{"formula": "the gas-phase dissociation ReO2Cl3⁻ → ReO2Cl2 + Cl⁻", "xc": "ωB97M-V//ωB97X-D3(BJ)", "remark": "not checked against measurements", "dissociation energy at 0 K [eV]": 2.23}
{"formula": "gas-phase dissociation [(CuCl)2]⁺ → CuCl⁺ + CuCl", "xc": "ωB97M-V//ωB97X-D3(BJ)", "remark": "not checked against measurements", "dissociation energy at 0 K [eV]": 3.23}